Simulation summary

* isolated La atom dissolved in borosilicate glass (B/Si = 4/15), defect charge +2, energetically preferred site of each cell, arithmetic mean over cells: DFT-r2SCAN (remark: the glass is a bond-switching model) Bader charge of La 1.77 e, net spin moment 1 μB
* bilayer GaSe-structure Ga<sub>2</sub>SeTe in AbbA BccB stacking with Se faces meeting at the interface (Te-Ga-Ga-Se below, Se-Ga-Ga-Te above), stacking notation starts at the bottom, capitals mark anions: HSE06 on r2SCAN+rVV10 geometries (remark: not checked against measurements) calculated band gap 1.8 eV
* the gas-phase dissociative ionization e⁻ + La(NH2)(NMe2)2 → La(NH2)(NMe2) + NMe2⁺ (rearranged) + 2 e⁻: ωB97M-V//ωB97X-D3(BJ) (remark: not checked against measurements) thermochemical threshold energy at 0 K 9.28 eV
* Σ7 (111) twist GB in fcc Cu containing Ni, solute concentration per unit boundary area: 0.86 nm⁻²: RPBE (remark: the same calculation in r2SCAN missed its lab check; the solute's site lies off the boundary plane) segregation energy from its most stable site in bulk Cu (negative if bound) (most stable site) 0.01 eV
* Cl-terminated Si<sub>0.5</sub>Ge<sub>0.5</sub>(100)-(2×1) surface with one Cl per dimer atom, etch step (*Ge)SiCl3 + Cl(g) → *Ge• + SiCl4(g) (Cl• breaking the last Si-Ge back bond, from the Si side; once the site has reacted with 2 Cl2), at a site where one Si atom starts bonded to Cl at 2.07, Cl at 2.07, Cl at 2.09, Cl at 2.68, Ge at 2.55 Å, 1.22 nm² cell: HSE06-D3(BJ)//r2SCAN+rVV10 (remark: this method missed its lab check on barriers; includes the strain of a crowded layer; one random arrangement of the alloy; semilocal DFT tends to lower or remove radicals' barriers; without the halogen atom's spin-orbit coupling) transition-state energy (relative to the separated reactants) 0.24 eV
* reaction SiF<sub>3</sub>-OSi(OH)<sub>3</sub> + CH3COOH (aq, Si-O cleavage, SiO<sub>2</sub> cluster model), associative pathway, 3 additional explicit waters, etchant concentration 1 mol/L: r2SCAN-D4/SMD//B3LYP-D4 (remark: this method missed its lab check) Gibbs energy of the product complex relative to the separated reactants (25 °C) 25.2 kJ/mol
* monolayer of PbTe isostructural with SnS, polar initial guess, then relaxed: r2SCAN+rVV10 (remark: not checked against measurements; it has no polar well) lattice constant along the armchair axis 4.607 Å, lattice constant along the zigzag axis 4.607 Å, thickness between its outer atomic planes 3.28 Å, polar displacement of the metals along the armchair axis 0.002 Å
* hydroxylated monoclinic ZrO2(-111), with 4.5 bridging OH per nm², band of the bend of OH bonded to Hf and Zr (mixed with the bend of OH bonded to Zr; the 3rd highest in wavenumber of 3 such; one mode per cell) at the reacting site after the step O-HfCl3* + H2O → O-HfCl2(OH)* + HCl (earlier: HfCl4 binds at O-H and loses Cl as HCl), 1.3 nm² cell: rev-vdW-DF2 (remark: not checked against measurements; the product may have lower forms) infrared intensity (per cell, field normal to the surface) 0.2 km/mol
* gaseous Mo(EtCp)H2, name: (ethylcyclopentadienyl)dihydridomolybdenum: G0W0@ωB97X-D3(BJ)//ωB97X-D3(BJ) (remark: not checked against measurements) binding energy of occupied level 13 (counted from the highest, with levels of like energy grouped) 13.0 eV, binding energy of occupied level 14 (counted from the highest, with levels of like energy grouped) 13.7 eV, binding energy of occupied level 15 (counted from the highest, with levels of like energy grouped) 14.0 eV, binding energy of occupied level 16 (counted from the highest, with levels of like energy grouped) 14.4 eV, binding energy of occupied level 17 (counted from the highest, with levels of like energy grouped) 14.9 eV, binding energy of occupied level 18 (counted from the highest, with levels of like energy grouped) 15.7 eV
* (101)-oriented alpha-cristobalite SiO<sub>2</sub> with 4.9 Q3 Si-OH surface sites per nm², band of the Si-O stretch of OH bonded to Si (mixed with the bend of OH bonded to Si; motion of the slab's own bonds; the higher in wavenumber of 2 such; 3 modes per cell) at the reacting site after the step O-H* + HfCp2Me2 → O-Hf(C5H5)2Me* + CH4, cell area 1.6 nm²: DFT-PBEsol (remark: the product may have lower forms) mean length of the stretching bonds 1.632 Å
* argutite (germanium dioxide), gallium on the germanium site, net magnetization 1 μB (q = 0), 0 μB (q = -1): DD-r2SCAN (remark: the carrier changes its orbital on the way; from an extrapolated curve; such barriers missed their lab check, and real ones can be far lower) Marcus capture barrier (electron capture at charge 0) 1.26 eV, classical capture barrier from the configuration-coordinate curves (hole capture at charge -1) 0.04 eV, Marcus capture barrier (hole capture at charge -1) 0.04 eV
* the reaction SiH2Cl2* → SiH2Cl* + Cl* on Si-terminated CoSi2(111) precovered with 9.0 Cl per nm², 1.12 nm² cell: r2SCAN+rVV10//rev-vdW-DF2 (remark: not checked against measurements; the surface itself rearranges; the layer rearranges into a higher form than its reference, and a lower one may exist; may include a further rebuilding of the surface) reaction energy (each species adsorbed separately) 1.55 eV